| Crystal | System | Method | Remark | Result |
|---|---|---|---|---|
| clean wurtzite ZnO(10-10) | ordered monolayer of the phosphonic acid C2H7O3P (R-PO(OH)2 → RPO3H* + H*, R = ethyl, H* on a surface anion), 2.98 molecules per nm², 1 per cell | BEEF-vdW on rev-vdW-DF2 geometries | not checked against measurements | reaction energy per molecule (from the uncoated surface and the gas, negative if favourable) -3.06 eV |
| (111) face of bare silver | ordered monolayer of the carboxylic acid C7H6O2 (R-COOH → RCOO* + ½ H2, R = phenyl), 3.97 molecules per nm², 2 per cell | BEEF-vdW on rev-vdW-DF2 geometries | not checked against measurements | reaction energy per molecule (from the uncoated surface and the gas, negative if favourable) -0.32 eV; work function of the uncoated surface 4.64 eV |